First-principles data

formula  symmetry  case  functional  remark  result  measured
Zn₆CdTe₇  R3m  -  hybrid DFT (HSE06)  -  unit-cell parameter a 4.384 angstrom; lattice parameter c 75.41 angstrom  -
YBiO4  I41/amd  -  hybrid DFT (HSE06)  -  unit-cell parameter a 7.299 angstrom; lattice parameter c 6.964 angstrom; mass per unit volume 6.478 g/cm³; average distance from each atom to its closest neighbor 2.030 angstrom; Bi–neighbour distance averaged over the 4 closest atoms 1.977 angstrom  -
WV₂Si₆  C222  -  DFT (r2SCAN)  -  unit-cell parameter a 4.580 angstrom; length of lattice vector b 7.906 angstrom; lattice parameter c 6.368 angstrom; mass per unit volume 6.542 g/cm³; average distance from each atom to its closest neighbor 2.475 angstrom; Si–neighbour distance averaged over the 10 closest atoms 2.582 angstrom  -
Mo₂Ti₅C₇  R3̄m  vanadium at the Ti position (site 1 of 3), with 20% vanadium  DFT (r2SCAN)  -  unit-cell parameter a 3.042 angstrom; lattice parameter c 52.45 angstrom; average bond length at the dopant site (6 nearest neighbors) 2.105 angstrom; volume change per atom -1.669 %  -
Zn₃SSe₂  P31m  Cu_Zn (next to 4 Se), 1 out of 18  DFT (r2SCAN)  -  unit-cell parameter a 6.785 angstrom; lattice parameter c 6.481 angstrom; average bond length at the dopant site (4 nearest neighbors) 2.393 angstrom; volume change per atom -0.653 %  -
Na  Im-3m  -  DFT-PBEsol  -  unit-cell parameter a 4.172 angstrom  a = 4.29 Å (bcc, 298 K)
PtSSe  -  Te_Se (site 3 of 4) in a sheet, 1 out of 12  DFT (r2SCAN)  -  unit-cell parameter a 3.626 angstrom; length of lattice vector b 12.56 angstrom; geometric thickness (center to center of the outermost atoms) 3.024 angstrom; average bond length at the dopant site (3 nearest neighbors) 2.635 angstrom; ΔA_atom/A_atom 0.581 %  -
Cu₅AuPt₆  Immm  -  DFT (r2SCAN)  -  unit-cell parameter a 3.906 angstrom; length of lattice vector b 7.360 angstrom; lattice parameter c 11.68 angstrom; mass per unit volume 16.67 g/cm³; average distance from each atom to its closest neighbor 2.625 angstrom; separation of the closest pair of atoms 2.586 angstrom  -
chalcopyrite CdGeAs₂  -  Li_Ge, with 10% lithium  DFT (r2SCAN)  -  unit-cell parameter a 5.921 angstrom; lattice parameter c 11.52 angstrom; average bond length at the dopant site (4 nearest neighbors) 2.470 angstrom; volume change per atom -0.059 %  -
Al₄Co₂TaTi  Pmm2  Mo_Ta, 1 out of 4  DFT (r2SCAN)  -  unit-cell parameter a 2.885 angstrom; length of lattice vector b 4.300 angstrom; lattice parameter c 8.952 angstrom; average bond length at the dopant site (12 nearest neighbors) 2.778 angstrom; volume change per atom -0.808 %  -
Ba2NiCu  R3m  -  DFT (r2SCAN)  -  unit-cell parameter a 4.346 angstrom; lattice parameter c 25.30 angstrom  -
In₆Ag₇  R3̄m  -  DFT (r2SCAN)  -  unit-cell parameter a 5.715 angstrom; lattice parameter c 28.51 angstrom  -
Zn2CrAl3O8  R-3m  Co substituting for Cr, 1 in 4  hybrid DFT (HSE06)  doubtful: the run may have ended in a false, metastable or unconverged electronic or spin state  unit-cell parameter a 5.733 angstrom; lattice parameter c 14.23 angstrom; average bond length at the dopant site (6 nearest neighbors) 1.986 angstrom; volume change per atom 0.056 %  -
PdPt₄CrP  P4/mmm  Ni_Pt, 1 out of 16  DFT-PBEsol  -  unit-cell parameter a 3.878 angstrom; lattice parameter c 6.764 angstrom; average bond length at the dopant site (2 nearest neighbors) 2.297 angstrom; volume change per atom -1.090 %  -
CdI2-type SiS2  P-3m1  -  rVV10  -  unit-cell parameter a 3.326 angstrom; lattice parameter c 5.841 angstrom  -
CuRh₂Si  Fm3̄m  Ru_Rh, 1 out of 16  DFT (r2SCAN)  -  unit-cell parameter a 5.840 angstrom; average bond length at the dopant site (8 nearest neighbors) 2.516 angstrom; volume change per atom 0.007 %  -
Na₃BS₃  C2/c  Cl_S (site 2 of 2), 1 out of 12  hybrid DFT (HSE06)  -  unit-cell parameter a 12.10 angstrom; length of lattice vector b 6.669 angstrom; lattice parameter c 8.540 angstrom; avg. dopant–NN distance 2.754 angstrom; volume change per atom 2.224 %  -
SnGe  P4̄m2  Sb_Sn (site 1 of 2), 1 out of 16  DFT (r2SCAN)  -  unit-cell parameter a 4.349 angstrom; lattice parameter c 12.30 angstrom; average bond length at the dopant site (4 nearest neighbors) 2.776 angstrom; volume change per atom 0.772 %  -
Zr6AuSn  Pm-3  In substituting for Sn, 1 in 4  DFT (r2SCAN)  -  unit-cell parameter a 5.563 angstrom; average bond length at the dopant site (12 nearest neighbors) 3.126 angstrom; volume change per atom 0.003 %  -
InZnAgTi  P4mm  -  DFT (r2SCAN)  -  unit-cell parameter a 2.997 angstrom; lattice parameter c 7.716 angstrom; mass per unit volume 8.050 g/cm³; average distance from each atom to its closest neighbor 2.798 angstrom; separation of the closest pair of atoms 2.729 angstrom  -
Pt₃Ta₂S₂Se₈  P1̄  Sb_Ta, 1 out of 4  r2SCAN+D3(BJ)  -  unit-cell parameter a 3.686 angstrom; length of lattice vector b 8.320 angstrom; lattice parameter c 11.47 angstrom; average bond length at the dopant site (6 nearest neighbors) 2.726 angstrom; volume change per atom 4.430 %  -
Mo₂SSe₂Te  P6̄m2  -  r2SCAN+D3(BJ)  -  unit-cell parameter a 3.321 angstrom; lattice parameter c 26.27 angstrom  -
HNiOCl  Cm  Pd_Ni, 1 out of 9  DFT-PBEsol  -  unit-cell parameter a 5.671 angstrom; length of lattice vector b 3.274 angstrom; lattice parameter c 5.832 angstrom; average bond length at the dopant site (3 nearest neighbors) 2.217 angstrom; volume change per atom 1.814 %  -
Cd₃S₂Se  Fdd2  Te_Se, 1 out of 4  DFT (r2SCAN)  -  unit-cell parameter a 8.480 angstrom; length of lattice vector b 25.45 angstrom; lattice parameter c 11.98 angstrom; average bond length at the dopant site (4 nearest neighbors) 2.793 angstrom; volume change per atom 1.701 %  -